Q: What does r2SCAN+rVV10 give for Ga2BaTe4 in Cccm (at 600 K)?
A: The a-axis κph within one 100 nm crystallite is 1.0 W/m·K, the κL ∥ b (within one 100 nm grain) is 0.64 W/m·K and the intragrain lattice thermal conductivity along c for a grain size of 100 nm is 0.50 W/m·K.

Task: estimate the r2SCAN+U+rVV10 result for TiOCl (titanium(III) oxide chloride) in Pmmn (at 600 K).
Answer: a-axis κph within one 100 nm crystallite 4.4 W/m·K, κL ∥ b (within one 100 nm grain) 6.5 W/m·K and intragrain lattice thermal conductivity along c for a grain size of 100 nm 0.51 W/m·K

Q: What does r2SCAN+U give for Ca2Cr3O8 in P-1 (at 600 K)?
A: The a-axis κph within one 100 nm crystallite is 4.4 W/m·K, the κL ∥ b (within one 100 nm grain) is 4.2 W/m·K and the intragrain lattice thermal conductivity along c for a grain size of 100 nm is 3.3 W/m·K.

Task: estimate the r²SCAN result for Sc5YN6 in C2/m (at 300 K).
Answer: a-axis κph within one 100 nm crystallite 8.6 W/m·K, κL ∥ b (within one 100 nm grain) 8.0 W/m·K and intragrain lattice thermal conductivity along c for a grain size of 100 nm 8.7 W/m·K